Calculated properties

At the LAK ΔSCF on r2SCAN geometries level, an O atom (of a hydroxyl; neighbours Zn at 1.96 Å (which has 5 O), In at 2.14 Å (5 O); H at 0.987 Å; 0.99 Å from the defect) at interstitial H (charge -1; as a hydroxyl; nearest metals Zn at 2.3 Å, In at 2.6 Å, Zn at 2.9 Å, In at 2.9 Å and Ga at 2.9 Å) in underdense amorphous InGaZnO$_4$ of density 5.53 g/cm³ (remark: a learned potential made the glass; metals trap two of the electrons, and in HSE06 such forms are almost never as stable as charge +1; without the cell's charged background, about 0.2 eV higher per unit of positive charge) shows an E$_B$(O 1s) − ⟨E$_B$(O 1s, defect-free film)⟩ of 0.80 eV.